Calculated properties

r2SCAN gives AgS2Sc in P3m1, trigonal a bulk modulus of 74 GPa.

r2SCAN predicts that Cu8YZn3 in P3m1, trigonal has a reflectance (450 nm) of 59 %, a reflectance (550 nm) of 64 %, a reflectance (633 nm) of 70 % and a reflectance (650 nm) of 72 %.

r2SCAN predicts that In2IrLa3Mg3 in P-62m, hexagonal has a mean Bader charge (La) of 1.25 e, a mean Bader charge (Mg) of 1.30 e, a mean Bader charge (Ir) of -3.41 e and a mean Bader charge (In) of -2.12 e.

r2SCAN predicts that BiIn6Sn2 in C2/c, monoclinic has a states at the Fermi level per eV per atom of its element (In 5s) of 0.10, a states at the Fermi level per eV per atom of its element (In 5p) of 0.28, a states at the Fermi level per eV per atom of its element (Sn 5s) of 0.059, a states at the Fermi level per eV per atom of its element (Sn 5p) of 0.46, a states at the Fermi level per eV per atom of its element (Bi 6s) of 0.036 and a states at the Fermi level per eV per atom of its element (Bi 6p) of 0.52.

r2SCAN predicts that C2ScTa in R-3m, rhombohedral has an interband ε2 (0.5 eV) of 22, an interband ε2 (0.75 eV) of 29, an interband ε2 (1 eV) of 26, an interband ε2 (1.25 eV) of 21, an interband ε2 (1.5 eV) of 18 and an interband ε2 (2 eV) of 14.

r2SCAN+SOC gives HgZnTe2 in I-42d a valence split off energy of 0.81 eV, a valence spin splitting of 1 meV, a valence spin splitting coefficient α of 0.16 eV Å, a conduction spin splitting of 0.00 meV and a conduction spin splitting coefficient α of 0.12 eV Å.

r2SCAN predicts that Ag4BiF10 in I4/m, tetragonal has a formation energy of -1.59 eV/atom.

r2SCAN+rVV10 predicts that As6Ce2Sr3U in C2/m, monoclinic has an electrons per atom (filled shells, Ce 5d) of 2.1, an electrons per atom (filled shells, Ce 4f) of 1.0, a band centre from the Fermi level (filled shells, Ce 4f) of -0.49 eV, an electrons per atom (filled shells, U 6d) of 2.7, an electrons per atom (filled shells, U 5f) of 2.8 and a band centre from the Fermi level (filled shells, U 5f) of -0.91 eV.

r2SCAN gives AgLaSrZn in P4mm, tetragonal a formation energy of -0.26 eV/atom.

r2SCAN gives ZrIrZn2 in Pmmn an absorption of a small sphere in water (400 to 700 nm) of 11 μm²/μm³ and an absorption of a small sphere in water (700 to 1350 nm) of 4.3 μm²/μm³.

r2SCAN+rVV10 predicts that SbSe3Te in P21/m, monoclinic has an interband ε2 (0.5 eV) of 32, an interband ε2 (0.75 eV) of 13, an interband ε2 (1 eV) of 25, an interband ε2 (1.25 eV) of 25, an interband ε2 (1.5 eV) of 19 and an interband ε2 (2 eV) of 9.0.

r2SCAN gives Al2La3Zn3 in Cmcm, orthorhombic a resistivity times mean free path along worst axis of 31.5 ×10⁻¹⁶ Ω m².